Crystal & Symmetry & System & Functional & Surface energy [J m-2] \\
\hline
LaB₂C₂(100) surface & No. 127 & terminated by a half-occupied layer of La, with B beneath & r²SCAN & 1.91 \\